Calculated properties

Br2Cl2Cs2I2Sn (Fmmm) by SCAN+rVV10 -> me* 0.45 m_e